Calculated properties

crystal & symmetry & system & theory & remark & result \\
\hline
wurtzite ZnO & - & Ag atom occupying a Zn lattice site, global-minimum configuration found for each charge state & HSE06 & a doubtful electronic state; it may have changed its form; not checked against measurements & ε(+1/0) − E_VBM at -2% biaxial (001) strain 0.129 eV; ε(+1/0) − E_VBM for the lowest-energy orientation under [100] uniaxial stress at +1% strain 0.296 eV \\
Hf1 O4 Zr1 & #7 & F atom occupying an O lattice site adjacent to a La atom occupying a Hf lattice site, alloy with ordered site occupancies, energetically preferred defect structure taken separately for each charge & HSE06 & the supercell may bias an open shell's anisotropy; its two charges lie on unlike sites or axes; a charge isn't stable at this strain; not checked against measurements & ε(0/-1) − E_VBM at -2% biaxial (001) strain 5.294 eV; (0/-1) charge transition level above the VBM at +1% strain under uniaxial stress along [100] 5.303 eV \\
corundum (Al2O3) & - & C atom occupying an Al lattice site adjacent to a Ca atom occupying an Al lattice site, global-minimum configuration found for each charge state & HSE06 & the supercell may bias an open shell's anisotropy; a charge isn't stable at this strain; not checked against measurements & ε(-1/-2) − E_VBM at -2% biaxial (001) strain 5.437 eV \\
rutile GeO2 & P42/mnm & Hg on Ge's site, in its lowest form at each charge & HSE06 & the supercell may bias an open shell's anisotropy; it may have changed its form; not checked against measurements & ε(-1/-2) − E_VBM at -2% biaxial (001) strain 2.673 eV \\
CuAu-I ordered InGaAs2 & #115 & S atom occupying an As lattice site adjacent to a vacancy on the Ga sublattice, alloy with ordered site occupancies, energetically preferred defect structure taken separately for each charge & HSE06 & it may have changed its form; not checked against measurements & ε(0/-1) − E_VBM at -2% biaxial (001) strain 0.016 eV \\